Simulation summary

HfN8Sn5 (R-3m, No. 166) by WC → computed smallest direct gap 0.691 eV
BiIn2NiPd (P3m1, No. 156), +1.5% biaxial strain in the (10-10) plane by r2SCAN meta-GGA → unit-cell parameter c 6.019 Å, density 9.596 g/cc, nearest-neighbor distance averaged over all atoms 2.746 Å, shortest In–neighbor distance in the first coordination shell 2.718 Å, maximum distance from In to its first-shell neighbors 3.311 Å, (10-10) out-of-plane strain -1.901 %
KDyO2 (R-3m) by HSE06 hybrid DFT → largest local spin magnetic moment μ_spin 4.878 μ_B
rock-salt TaC (Fm-3m), +1.6% biaxial strain in the (001) plane by r2SCAN meta-GGA → near-Fermi-level density of states (DOS, window half-width ≈ 0.2 eV) 0.306 states/eV per atom, average Fermi velocity 9.891 10⁵ m/s, mean biaxial stress (tension positive) 12.59 GPa
B2GaLuO6 (R-3, No. 148), -1.5% biaxial strain in the (0001) plane by r2SCAN meta-GGA → average volume per atom 9.8 A^3/atom
MgTa2O6 (magnesium tantalate) (Cmmm, No. 65) by PET-OMat-S (machine-learned potential) → VRH shear modulus G 88.44 GPa, aggregate Young's modulus Y (VRH) 227.3 GPa, Poisson's ratio from the Hill-averaged bulk and shear moduli 0.285, speed of sound (longitudinal, polycrystalline) 6.250 km s⁻¹, polycrystalline transverse sound velocity 3.426 km s⁻¹, θD from elastic constants 499.4 K
Pb2Se3 (C2/c, No. 15) by r2SCAN meta-GGA (remark: doubtful: it relaxed to a cell whose proportions differ from the given one's by over 8%) → E_f -0.46 eV/atom
CFeGaZr2 (P4/mmm, No. 123) by optB86b-vdW (remark: not the ground state) → computed E_gap 0.00 eV
Fe4MnPd4Pt3 (Pmmm, No. 47), +4.5% shear strain between [100] and [010] by HSE12s (remark: not the ground state) → near-Fermi-level density of states (DOS, window half-width ≈ 0.4 eV) 0.314 states/eV per atom, spin polarization near EF -27.43 %, largest local spin magnetic moment μ_spin 4.397 μ_B
Ir7Sb (Fm-3m, No. 225) by PET-OMat-S (machine-learned potential) → average volume per atom 15.1 A^3/atom
Pt4Se10V (C2/m, No. 12) by rev-vdW-DF2 → magnetization M 0.10 μ_B/atom
Ag2BaMgO8V2 (P-3, No. 147) by HSE06 hybrid DFT → computed E_gap 4.38 eV